Simulation summary

| compound | symmetry | system | theory | remark | result |
|---|---|---|---|---|---|
| aqueous Si(OSiH3)(OH)2-OSiH3 + F⁻ reaction (Si–O cleavage, SiO2 cluster model) | - | 3 additional explicit H₂O, etchant at 1 mol L⁻¹, associative reaction path | r²SCAN-D4/SMD//B3LYP-D4 | this method missed its lab check | overall free-energy barrier ΔG‡ (25 °C, largest climb from the reactants or any earlier minimum) 54.9 kJ mol⁻¹; log10 of the reaction rate per bond in 1/s from the Eyring equation at 25 °C with 1 M etchant 3.2 |
| non-crystalline Ga-Zn oxide of metal composition Ga:Zn = 1:1 | - | Ga atom (neighbours O at 1.81, 1.83, 1.87 and 1.90 Å; nearest metal Zn at 3.05 Å; 4.19 Å from the defect) at an O vacancy (charge +1; the missing O was bonded to 2 Ga and 1 Zn; nearest metals Ga at 1.6 Å, Zn at 2.6 Å, Ga at 2.7 Å, Ga at 3.1 Å and Zn at 3.2 Å) | r2SCAN | not checked against measurements; a learned potential made the glass; this method's Ga and In couplings were 30 to 70% too small in two measured radicals; the isotropic part lacks core polarization; this form is never the stable one in HSE06 | isotropic ⁶⁹Ga hyperfine interaction A_iso 101 MHz; ⁶⁹Ga principal hyperfine coupling (smallest in magnitude) 96.0 MHz; gallium-69 principal hyperfine parameter A of intermediate magnitude 97.0 MHz; ⁶⁹Ga hyperfine coupling A_zz (largest-magnitude principal value) 110 MHz |
| a free-standing (001) film of 8 cation layers cut from polar orthorhombic (Pca21) HfO2 | - | polar axis c, with 2 × (O replaced by 2 F) on each face per 26 Å² cell, faces named by its polarization as cut | r²SCAN on r²SCAN+rVV10 geometries | not checked against measurements; the film left that phase as it relaxed, and what it became depends on the search; rough, as the bare film leaves this phase | total-energy change per oxygen atom of the bare film replaced by 2 F, with uptake of HF and release of H2O (exothermic if negative) -2.570 eV |
| gas-phase ion-pair formation e⁻ + SiCl3(OSiMe3) → SiCl2(OSiMe3)⁺ + Cl⁻ + e⁻ | - | - | PBE0-D3(BJ)//ωB97X-D3(BJ) | not checked against measurements | thermodynamic threshold energy at 0 K 8.22 eV |
| supported Ir cluster of 3 atoms on α-SiO2(101) (cristobalite) with 4.9 single SiOH/nm² | - | - | r²SCAN+rVV10 | this method missed its lab check; reactions weren't searched for, so a lower one may exist | energy difference E(surface bonds broken) − E(lowest intact form) -0.43 eV |
| gas-phase reaction CF3CHCHC(CF3)O → CF2CHCHC(CF3)O + F | - | - | PBE0-D3(BJ) | not checked against measurements | 298 K enthalpy of reaction 411.4 kJ mol⁻¹; Δ_rS(298 K, 1 bar) 147 J/(mol K) |
| O/TiN(111) (1 ML in bulk-continuation N sites, 1/3 of the O present as OH) | - | Mo atom (in ClMoO2; bonded to 2 O and Cl, and to O of the surface) of the adsorbed product of the step O-H* + MoO2Cl2 → O-MoO2Cl* + HCl, surface coverage 1.08 nm⁻² | r²SCAN ΔSCF on r²SCAN+rVV10 geometries | its lab check passed, but had no case like this; an idealized termination; its calibration, in a metal, may not carry over; the product may have lower forms; less sure for a transition metal in a compound | E_B(Mo 3d5/2) (E_F = 0, calibrated to one experimental line) 230.49 eV |
| zinc-blende indium arsenide | No. 216 | boron incorporated on the arsenic sublattice (BAs), q = -2, without phonon-carrier scattering | r²SCAN + T-matrix and Boltzmann transport | this method missed its lab check on dopants that give free carriers; the defect's scattering is probably a little low; the host's gap nearly or wholly closes in this functional | lattice thermal conductivity κ_L (300 K, 1e17 defects/cm³) 24.2 W/(m K); κ_lat(300 K) at a defect concentration of 1×10¹⁸ cm⁻³ 24.1 W/(m K); κ_L at 300 K with 1 × 10¹⁹ defects/cm³ 23.1 W/(m K); κ_ph (T = 300 K, N_def = 1 × 10²⁰ cm⁻³) 18.0 W/(m K); lattice thermal conductivity (LTC) with 1 × 10^21 defects/cm^3 at T = 300 K 9.19 W/(m K) |
| an adlayer of SiH on Ru(10-15) | - | 1.35 nm² cell | RPBE//rev-vdW-DF2 | a forced packing, past saturation | mean energy of formation per adsorbate from SiH4(g) and H2(g) at 17.7 per nm² -0.57 eV |
| non-crystalline In-Zn oxide of metal composition In:Zn = 1:2 | - | In atom (neighbours O at 2.04, 2.12, 2.16, 2.19 and 2.20 Å; nearest metal Zn at 3.03 Å; 3.57 Å from the defect) at an O vacancy holding two H (charge +1; as two H on metals; the missing O was bonded to 2 In and 2 Zn; nearest metals Zn at 1.9 Å, In at 2.1 Å, In at 2.3 Å, Zn at 3.0 Å and Zn at 3.4 Å) | r2SCAN | a learned potential made the glass; this form is never the stable one in HSE06 | s-projected atomic spin population (PAW sphere) -0.001 electrons; n_p↑ − n_p↓ within the atomic PAW sphere -0.001 electrons; d spin density integrated over the atom's PAW sphere 0.001 electrons |
| interstitial H in non-crystalline Ga-Zn oxide of metal ratio Ga:Zn = 2:1 | - | total charge -1, r(H–Ga)₁ = 1.58 Å, r(H–Ga)₂ = 1.86 Å, r(H···O) = 2.42 Å to the nearest O | r2SCAN | a learned potential made the glass; this method's wavenumbers just missed their lab check | highest harmonic vibrational frequency of H 1910 cm⁻¹; net atomic charge of H from Bader analysis -0.46 e |
| Mo(110), with half a layer of O in threefold hollows (2×1) | - | O atom (bonded to C, and to 2 Mo of the surface) of intact adsorbed tricarbonyl(1,3-cyclohexadiene)ruthenium, coverage 0.89 per nm² | PBEsol ΔSCF on r²SCAN+rVV10 geometries | its lab check passed, but had no case like this; at best metastable, as a reacted form is lower | E_B(O 1s) (E_F = 0, calibrated to one experimental line) 531.62 eV |
| Ti + Pb system (two neutral atoms in free space) | - | zero of energy at infinitely separated atoms, lowest electronic state obtained | scalar-relativistic r²SCAN | not checked against measurements | E_int at R = 0.7 Å 769.9 eV; E_int at R = 0.8 Å 463.9 eV; E_int at R = 0.9 Å 292.4 eV |
| model of the native oxide film on cobalt, wurtzite CoO(0001) with bridging OH at a surface density of 5.7 nm⁻² | - | reaction OH* + H2 → H* + H2O, at a gas pressure of 10 Pa, in a 1.40 nm² simulation cell | transition-state theory on r²SCAN+rVV10 | this method missed its lab check on barriers; with estimated vibrations | log10(ν / s⁻¹) of the reaction out of the adsorbed state at 250 °C 12.0; base-10 logarithm of the unimolecular rate constant from the adsorbed state in s⁻¹ at 250 °C 8.2 |
| gas-phase dissociation InEt2⁺ → InEt + C2H5⁺ | - | - | ωB97M-V//ωB97X-D3(BJ) | not checked against measurements | dissociation energy at 0 K 3.24 eV |
| otherwise H-terminated 4H-SiC(000-1) with bilayer steps | - | reaction Cl* + H* → HCl(g) (recombinative desorption) at an atom of a step's edge and a top atom bonded to it (Si-Cl and C-H), 2.62 nm² slab cell | RPBE//r²SCAN+rVV10 | not checked against measurements | E_rxn to fully separated products 3.19 eV; surface reaction energy excluding product desorption 3.32 eV; energy of desorption of the gaseous product -0.13 eV |
| bare Co(0001) | - | MoCl5 adsorbed on a full inhibitor layer of aniline (bound by aniline → C6H6N* + ½ H2; 2.0 per nm²), 1.47 nm² cell | optB88-vdW//r²SCAN+rVV10 | not checked against measurements; the inhibitors move aside, over an unknown barrier | adsorption energy of the intact molecule, negative when bound -3.27 eV |
| magnesium aluminate spinel | - | chromium in an interstitial position (Cr_i), under the most favourable growth conditions for the dopant, Δμ_Cr = 0 eV relative to the elemental phase | r²SCAN with HSE06 band edges | a lower state may be missing; the defect may not keep this charge in a larger cell; not checked against measurements | E_f(q = -2, E_F = E_VBM) 23.52 eV; E_f(q = -3, E_F = E_VBM) 30.83 eV |
| gas-phase EI fragmentation pathway CF3CH2 + e⁻ → CF3CH + H⁺ + 2e⁻ | - | parent molecule: 2,2,2-trifluoroethyl radical | PBE0-D3(BJ)//ωB97X-D3(BJ) | not checked against measurements | thermodynamic threshold energy at 0 K 18.33 eV |
| gaseous SiH⁻ | - | triplet, anion of: silylidyne radical | PBE0-D3(BJ)//ωB97X-D3(BJ) | the singlet is spin-contaminated, so the true gap is probably about twice this | electronic energy difference (singlet minus triplet) 0.22 eV |
| the reaction SiI2* → SiI* + I* on Si-terminated tetragonal MoSi2(112) | - | - | harmonic transition-state theory on r²SCAN+rVV10//rev-vdW-DF2 | the same calculation in rev-vdW-DF2 missed its lab check on barriers | log10 of the reaction probability per incident gas molecule at 300 °C 0.0 |
| dissociative electron capture by gaseous MoO2Cl2(AsH3) to give MoO2Cl(AsH3)⁻ and atomic chlorine | - | - | r²SCAN-D4//ωB97X-D3(BJ) | not checked against measurements; a ground state's spin is unsure | thermodynamic threshold energy at 0 K 1.89 eV |
| an extra Si atom in amorphous Ta2N | - | relaxed from the largest voids, mean over sites | RPBE on r²SCAN geometries | the same calculation in r2SCAN missed its lab check; a learned potential made the glass; the glass settled further at some sites; single hops understate the barrier to diffusion | lowest single-hop migration barrier 1.96 eV; E_sol at the TS of the minimum-barrier hop (vs. bulk Si) 1.60 eV |
| Si0.5Ge0.5(100), with OH on each dimer's Si and H on its Ge, on alternate sides of the row | - | Mo atom (in ClMoO2; bonded to 2 O and Cl, and to O of the surface) of the adsorbed product of the step O-H* + MoO2Cl2 → O-MoO2Cl* + HCl, coverage 0.82 per nm² | r²SCAN on r²SCAN+rVV10 geometries | one random arrangement of the alloy; the product may have lower forms; less sure, as electrons probably drifted into a level that the hole pulls down | Bader charge on core-ionised Mo, counting the hole's positive charge 2.18 e; screening electrons gained by the adsorbate with the core hole (Bader count, which overstates charge transfer) 0.80 |